In5N2P2As (space group R3m), +0.8% biaxial strain in the (0001) plane
functional: hybrid DFT (HSE06)
average DOS within approximately ±0.2 eV of the Fermi level: 0.057 states/eV per atom
E_strain: 1.264 meV per atom
average in-plane stress (tensile positive): 1.158 GPa